Computed values

Zr₈AgAuIn₂ intermetallic (C2/m, No. 12) (+3% biaxial strain in the (001) plane) was studied in DFT-r2SCAN (remark: without LO-TO splitting), where its ω_max(Γ) equals 205 cm⁻¹. Ti3Cr2Si2C7 (R3m) was studied in SevenNet-l3i5 (machine-learned potential), where its min. optical phonon freq. at Γ (imag. as negative) equals 33.95 cm⁻¹. Within DFT-HSE06, Ga2Al4P3As3 (P3m1) is found to have a computed minimum vertical band gap of 2.216 eV. Within DFT-HSE06, ZnMg₅S₂Te₄ (Cm, No. 8) is found to have a computed band gap of 2.50 eV. antiperovskite SnCa₃O (+2.25% biaxial strain in the (110) plane) was studied in r2SCAN0, where its computed band gap equals 1.19 eV. ordered Mg₀.₅Zn₁.₅Ni (P6/mmm, No. 191) (on the lattice of MgPd2Zn3) was studied in DFT-r2SCAN, where its min. optical phonon freq. at Γ (imag. as negative) equals 68.63 cm⁻¹. ordered Sn₀.₃₇₅Ge₀.₂₅Si₀.₃₇₅ (Cm, No. 8) was studied in DFT-PBEsol, where its computed band gap equals 0.00 eV. Within DD-r2SCANH, GaAg₂BS₄ (I-4, No. 82) is found to have a computed minimum vertical band gap of 3.259 eV. Al4PAsSb2 (Pmm2) was studied in DFT-r2SCAN, where its min. optical phonon freq. at Γ (imag. as negative) equals 63.27 cm⁻¹. TaNiIr₂ intermetallic (I-4m2, No. 119) was studied in DFT-PBEsol, where its K_0 equals 308 GPa. Within DFT-r2SCAN, MgCd₅STe₅ (P3m1, No. 156) is found to have a computed minimum vertical band gap of 0.931 eV. Within rVV10, AuSeCl (P-1, No. 2) is found to have an effective mass of electrons of 0.25 mₑ.